Computed values

At the PET-OMAD-S (machine-learned potential) level, InScLa in P4/nmm, no. 129 shows a single-crystal elastic constant C11 of 66.89 GPa, a single-crystal elastic constant C12 of 40.31 GPa, a single-crystal elastic constant C13 of 39.28 GPa, a single-crystal elastic constant C33 of 72.62 GPa and a single-crystal elastic constant C44 of -10.70 GPa.
At the r²SCAN+rVV10 level, VCrRbCl6 in P312, no. 149 (remark: doubtful: it includes the strain energy of another functional's geometry) shows an E_form of -1.8 eV/atom.